Calculated properties

r2SCAN+rVV10 gives the reaction Ti-O + H2 → Ti-H + H-O of one molecule with one Ti-O bond in vitreous SrTiO3 (at one 1.79 Å bond picked for a low transition state, with the attacked Ti bonded to 5 O, and the leaving O to 1 Ti and 3 Sr at angles of 108°, 119° and 131° to the bond, with the molecule beside it, before it reacts) (remark: a learned potential made the glass; other bonds change too) a net charge on the attacked Ti by Bader partitioning of 2.20 e, an atoms-in-molecules (AIM) net charge of the leaving oxygen of -1.30 e, a net Bader charge on the reacting molecule's attacking H of -0.04 e and a Bader effective charge of the H atom that undergoes transfer of 0.01 e.